DFT results

## Ga₂S₃SeSr (space group Fddd, #70)
r2SCAN meta-GGA results
ρ_calc: 3.90 g/cc
energy relative to competing phases: 0 meV/atom
cohesion energy: 4.02 eV/atom

## AlC₇NSi₇ (space group Pmn2₁, #31)
r²SCAN+rVV10 results
ρ_calc: 3.23 g/cc
energy relative to competing phases: 19 meV/atom
cohesion energy: 6.49 eV/atom

## lithium magnesium zirconium germanide (Li₃Mg₂₂ZrGe₁₃) (space group R3, #146), (134̄1)-oriented surface
r2SCAN meta-GGA results
ΔE_ads of undissociated NH₃ at the r²SCAN level: -1.53 eV

## realgar (arsenic(II) sulfide), (0 1 0)-oriented surface
r²SCAN+rVV10 results
surface energy per unit area: 0.17 J/m2

## L21 Ru₂SiTi
r²SCAN+rVV10 results
ρ_calc: 8.78 g/cc
energy relative to competing phases: -141 meV/atom
cohesion energy: 6.76 eV/atom

## cadmium phosphide (Cd₂P₅) (space group F4̄3m, #216)
r2SCAN meta-GGA results
net magnetic moment μ: 0.00 μB per atom

## potassium aluminum oxide (KAl₁₁O₁₇) (space group P6₃/mmc, #194)
HSE06 hybrid DFT results
calculated smallest direct gap: 6.73 eV

## distrontium iridium tetroxide (Sr₂IrO₄) (space group P6̄2m, #189)
r2SCAN meta-GGA results
remark: the magnetic order is undecided
net magnetic moment μ: 0.05 μB per atom
lab value: Sr2IrO4 (I41/acd): saturation moment per atom 0.02 μB (weak ferromagnetic net moment from canted spins)

## K3TlTaO3F3 (space group I4mm), interstitial H
the study of a defect in DD-RSH-CAM (on r²SCAN+rVV10's structures) results
H_i donor transition level below the CBM, calculated with DD-RSH-CAM: 1.02 eV
defect acceptor ionization energy E_A − E_V from DD-RSH-CAM: 4.41 eV
DD-RSH-CAM depth of the defect's deepest level from the nearer band edge: 1.02 eV

## cadmium ruthenium chloride (Cd₂RuCl₆) (space group R3̄, #148)
r²SCAN+rVV10 results
ρ_calc: 4.35 g/cc
energy relative to competing phases: 29 meV/atom
cohesion energy: 3.06 eV/atom

## lithium lanthanum aluminum telluride (Li₂LaAlTe₄) (space group I4̄2m, #121)
r²SCAN+rVV10 results
shear modulus μ: 19 GPa
modulus of elasticity: 48 GPa

## lithium titanium nitride (Li₉Ti₂₀N₃₀) (space group C2, #5)
r2SCAN meta-GGA results
calculated band gap E_g: 0.00 eV

## magnesium platinum molybdenum oxide (MgPtMoO₆) (space group P4̄2₁m, #113)
HSE06 hybrid DFT results
calculated smallest direct gap: 2.18 eV
calculated band gap with SOC: 1.92 eV

## intermetallic KZn₄Ga (space group P6̄m2, #187)
r²SCAN+rVV10 results
calculated band gap E_g: 0.00 eV

## CoNi2Si6 (space group P-3m1)
r2SCAN meta-GGA results
compression modulus: 183 GPa

## potassium wolframate (K₂WO₄) (space group C2/m, #12)
r2SCAN meta-GGA results
ρ_calc: 4.23 g/cc
energy relative to competing phases: -105 meV/atom
cohesion energy: 5.38 eV/atom
lab value: density 4.208 g/cm³ (monoclinic)